Simulation summary

rearranged amorphous Si3N4 with F and NH, one impact of a neutral 5 eV O atom, incident along the normal, on a line that passes 1.77 Å from H 0.7 Å above the top and 1.30 Å from N at the top, slab at 0 K
functional: PBEsol on r2SCAN geometries
remark: not checked against measurements; one trajectory, not a mean; a learned potential made the glass
energy of the relaxed slab containing the O, plus the ejecta at rest, minus that of the untouched slab and the free projectile: -1.87 eV

Cl-covered Si0.5Ge0.5(100)(2×1) (two Cl per dimer, one on each atom), one impact of a neutral 25 eV Kr atom, incident along the normal, on a line that passes 0.53 Å from Cl 2.0 Å above the top and 1.22 Å from Ge at the top, slab at 0 K
functional: r2SCAN
remark: not checked against measurements; one trajectory, not a mean
permanent energy change of the relaxed substrate and any sputtered or scattered species at rest, referenced to the unbombarded substrate and free projectile: 5.53 eV

H-passivated 2×1 Si(100) surface with each dimer atom capped by a single H, one impact of a neutral 25 eV Kr atom, incident along the normal, on a line that passes 1.92 Å from Si 1.2 Å below the top and 0.14 Å from Si 2.5 Å below the top, slab at 0 K
functional: RPBE on r2SCAN geometries
remark: not checked against measurements; the slab is thin for this impact; not converged with the k-mesh; a longer run might end differently; one trajectory, not a mean
energy of the relaxed slab containing the Kr, plus the ejecta at rest, minus that of the untouched slab and the free projectile: 8.95 eV

rearranged form of amorphous Al2O3 with F, one impact of a neutral 35 eV Ar atom, incident along the normal, aimed at a point 0.1 Å from the middle of the widest gap between the top atoms, on a line that passes 0.39 Å from Al 1.4 Å below the top and 1.55 Å from O 0.9 Å below the top, slab at 0 K
functional: PBEsol on r2SCAN geometries
remark: not checked against measurements; one trajectory, not a mean; a learned potential made the glass
permanent energy change of the relaxed substrate and any sputtered or scattered species at rest, referenced to the unbombarded substrate and free projectile: 4.19 eV